{"formula": "CsPCl4", "sg": "C2/m", "xc": "r2SCAN+rVV10", "computed direct band gap [eV]": 3.79}
{"formula": "BiAl2Te4", "sg": "I4/m", "xc": "r2SCAN+rVV10", "conduction-band effective mass [m_0]": 0.99}